Computed values

CsRbZn2Bi2 (space group P4mm, tetragonal) by optB88-vdW → near-Fermi-level density of states (DOS, window half-width ≈ 0.2 eV) 0.148 states/eV per atom
SrIn2H2 (space group P-3m1, trigonal) by HSE06 → near-Fermi-level density of states (DOS, window half-width ≈ 0.2 eV) 0.035 states/eV per atom, Voigt–Reuss–Hill shear modulus 28.15 GPa, Hill Young's modulus EH 67.59 GPa, stiffness matrix element C11 98.03 GPa, stiffness matrix element C12 34.44 GPa, stiffness matrix element C13 13.89 GPa
1T-TaSe2 (space group P-3m1) by r2SCAN+D3(BJ) → near-Fermi-level density of states (DOS, window half-width ≈ 0.2 eV) 0.510 states/eV per atom, ⟨vF⟩ 5.289 10⁵ m/s
Pt2NiGa (space group P4/mmm, tetragonal), +6.75% shear strain between [001] and [100] by r2SCAN → near-Fermi-level density of states (DOS, window half-width ≈ 0.2 eV) 0.470 states/eV per atom, ⟨vF⟩ 3.662 10⁵ m/s, spin polarization P close to the Fermi level -51.53 %, largest atomic spin magnetic moment 0.712 μB, strain energy per atom 19.88 meV atom⁻¹, shear stress 6.883 GPa
Ba2Sb (space group I4/mmm, tetragonal) by r2SCAN (remark: doubtful) → near-Fermi-level density of states (DOS, window half-width ≈ 0.2 eV) 0.464 states/eV per atom
SrZn2 (space group I41/amd, tetragonal) by r2SCAN → near-Fermi-level density of states (DOS, window half-width ≈ 0.2 eV) 0.707 states/eV per atom, orientationally averaged unscreened plasma frequency 4.737 eV, intraband plasma frequency ωp (E ∥ ab) 4.929 eV, bare c-axis plasma frequency ωp,c 4.326 eV, orientationally averaged ρλ figure of merit 13.13 10⁻¹⁶ Ω m², basal-plane resistivity scaling figure of merit (ρ0λ) 12.18 10⁻¹⁶ Ω m²
AuGeAs (space group P3m1) by LDA → near-Fermi-level density of states (DOS, window half-width ≈ 0.2 eV) 0.418 states/eV per atom, ⟨vF⟩ 10.38 10⁵ m/s
CsCl-type VRu, +1.5% uniaxial strain along [111] by optB88-vdW → near-Fermi-level density of states (DOS, window half-width ≈ 0.2 eV) 1.764 states/eV per atom, ⟨vF⟩ 2.887 10⁵ m/s, strain energy per atom 2.452 meV atom⁻¹, tension-positive uniaxial stress 3.495 GPa
Ti2HfRh3 (space group P4/mmm, tetragonal), on the lattice of Ti2NbRh3 by r2SCAN+SOC → near-Fermi-level density of states (DOS, window half-width ≈ 0.2 eV) 0.879 states/eV per atom
ZrAl2Ga (space group I4/mmm, tetragonal), on the lattice of ZrAl2Si by r2SCAN → near-Fermi-level density of states (DOS, window half-width ≈ 0.2 eV) 0.271 states/eV per atom, ⟨vF⟩ 7.536 10⁵ m/s
Pt2AgCu3 (space group P4/mmm, tetragonal) by vdW-DF2 → near-Fermi-level density of states (DOS, window half-width ≈ 0.2 eV) 0.418 states/eV per atom
Li2Al (space group C2/m, monoclinic) by rVV10 → near-Fermi-level density of states (DOS, window half-width ≈ 0.2 eV) 0.310 states/eV per atom
LaPt4Al3 (space group R-3m, rhombohedral) by rev-vdW-DF2 → near-Fermi-level density of states (DOS, window half-width ≈ 0.2 eV) 0.280 states/eV per atom
TaPtCu4 (space group F-43m, cubic) by BLYP → near-Fermi-level density of states (DOS, window half-width ≈ 0.2 eV) 0.545 states/eV per atom
Y2Ga2Se (space group R-3m, rhombohedral) by HSE12 → near-Fermi-level density of states (DOS, window half-width ≈ 0.2 eV) 0.162 states/eV per atom
SrAlSi (space group Cmcm, orthorhombic) by HLE17 → near-Fermi-level density of states (DOS, window half-width ≈ 0.2 eV) 0.480 states/eV per atom
SrAgZnGe2 (space group I-4m2, tetragonal) by HSE06 → near-Fermi-level density of states (DOS, window half-width ≈ 0.2 eV) 0.183 states/eV per atom
Co2AlGe2 (space group P-3m1, trigonal), -1% biaxial strain in the (0001) plane by PBEsol → near-Fermi-level density of states (DOS, window half-width ≈ 0.2 eV) 0.365 states/eV per atom, strain energy per atom 2.285 meV atom⁻¹, ⟨σ∥⟩ (tension positive) -2.779 GPa
NbMn4Cd (space group F-43m, cubic), on the lattice of NbMn4In by r2SCAN → near-Fermi-level density of states (DOS, window half-width ≈ 0.2 eV) 0.443 states/eV per atom, spin polarization P close to the Fermi level 24.91 %, largest atomic spin magnetic moment 3.801 μB
BaScAu2Ga2 (space group P-3m1) by r2SCAN → near-Fermi-level density of states (DOS, window half-width ≈ 0.2 eV) 0.486 states/eV per atom
NbAu2 (space group Immm) by HSE06 → near-Fermi-level density of states (DOS, window half-width ≈ 0.2 eV) 0.259 states/eV per atom, ⟨vF⟩ 6.245 10⁵ m/s
NbRuPt2 (space group P4/mmm, tetragonal) by PBEsol → near-Fermi-level density of states (DOS, window half-width ≈ 0.2 eV) 0.615 states/eV per atom, ⟨vF⟩ 4.002 10⁵ m/s, Voigt–Reuss–Hill shear modulus 157.7 GPa, Hill Young's modulus EH 401.5 GPa, stiffness matrix element C11 449.6 GPa, stiffness matrix element C12 223.0 GPa
Ga3AlN2P2 (space group P3m1), +1.5% uniaxial strain along [11-20] by PBEsol → near-Fermi-level density of states (DOS, window half-width ≈ 0.2 eV) 0.084 states/eV per atom, strain energy per atom 1.298 meV atom⁻¹, tension-positive uniaxial stress 1.876 GPa
fluorite-type PtSn2 (space group Fm-3m, cubic) by rev-vdW-DF2 → near-Fermi-level density of states (DOS, window half-width ≈ 0.2 eV) 0.380 states/eV per atom, ⟨vF⟩ 8.674 10⁵ m/s
BaNiSn3 (space group I4mm, tetragonal), +1% biaxial strain in the (001) plane by r2SCAN+SOC → near-Fermi-level density of states (DOS, window half-width ≈ 0.2 eV) 0.375 states/eV per atom, strain energy per atom 2.021 meV atom⁻¹, ⟨σ∥⟩ (tension positive) 1.131 GPa
PdNiO2 (space group R-3m, rhombohedral) by r2SCAN-L → near-Fermi-level density of states (DOS, window half-width ≈ 0.2 eV) 0.610 states/eV per atom, ⟨vF⟩ 2.981 10⁵ m/s
HfTaB4 (space group Immm, orthorhombic) by LDA → near-Fermi-level density of states (DOS, window half-width ≈ 0.2 eV) 0.227 states/eV per atom
MgTiCuZn (space group F-43m, cubic), at 10 GPa by PBEsol → near-Fermi-level density of states (DOS, window half-width ≈ 0.2 eV) 0.495 states/eV per atom, ⟨vF⟩ 4.340 10⁵ m/s
fluorite-type cobalt disilicide (space group Fm-3m, cubic), -1% uniaxial strain along [111] by r2SCAN → near-Fermi-level density of states (DOS, window half-width ≈ 0.2 eV) 0.322 states/eV per atom, ⟨vF⟩ 7.853 10⁵ m/s, orientationally averaged unscreened plasma frequency 6.549 eV, intraband plasma frequency ωp (E ∥ ab) 6.527 eV, bare c-axis plasma frequency ωp,c 6.593 eV, orientationally averaged ρλ figure of merit 9.376 10⁻¹⁶ Ω m² [measured: unstrained CoSi2 (Fm-3m): plasma energy = 5.8 eV (optical)]
Ga4AlN2Sb3 (space group R3m) by HISS → near-Fermi-level density of states (DOS, window half-width ≈ 0.2 eV) 0.128 states/eV per atom
PdAuAgIn (space group I-4m2, tetragonal) by TM → near-Fermi-level density of states (DOS, window half-width ≈ 0.2 eV) 0.377 states/eV per atom, ⟨vF⟩ 9.195 10⁵ m/s
ZrCuAl2 (space group Cmcm) by HSE06 → near-Fermi-level density of states (DOS, window half-width ≈ 0.2 eV) 0.493 states/eV per atom